{"compound": "4H-SiC:Al (P63mc, 1.56% of Si sites, [Al] = 7.6×10²⁰ cm⁻³)", "system": "uncharged dopants in a regular array, each on a hexagonal site next to 4 carbon atoms, r2SCAN lattice as before doping, 3m symmetry at the dopant, SOC ignored", "method": "HSE06 on r2SCAN geometries", "remark": "not checked against measurements; another form is close in energy, and other methods may prefer it", "number of free holes per dopant": 1}
{"compound": "Ba", "space_group": "Cmcm", "system": "r2SCAN structure, axes a < c < b", "method": "r2SCAN + SOC + Boltzmann transport with a constant mean free path", "remark": "not checked against measurements; the structure isn't fully relaxed; the lattice has imaginary phonons at 295 K in one or more functionals", "transverse orbital magnetoresistance Δρ/ρ (averaged over three axes, with field times mean free path at 100 T nm) [%]": 2.0, "transverse orbital magnetoresistance Δρ/ρ (averaged over three axes, with field times mean free path at 1000 T nm) [%]": 70, "longitudinal orbital magnetoresistance Δρ/ρ (averaged over three axes, with field times mean free path at 100 T nm) [%]": 0.45, "longitudinal orbital magnetoresistance Δρ/ρ (averaged over three axes, with field times mean free path at 1000 T nm) [%]": 11}